Computed values

wurtzite ZnO in P6$_3$mc, arsenic on the oxygen site (As$_{O}$), net spin moment: 0 μB for charge +3, 1 μB for charge +2
functional: HISS
remark: it has rearranged away from the named sites; the same atoms are lower as another defect; a lower electronic state was found; one charge is never the lowest (negative U); one vibration describes it poorly; from an extrapolated curve; such barriers missed their lab check, and real ones can be far lower
E$_b$,n (classical, CC diagram, q = +3 before capture): 0.09 eV
Marcus barrier for conduction-band electron capture by the +3 charge state: 0.02 eV
Marcus barrier height for hole trapping at the defect with charge +2: 0.01 eV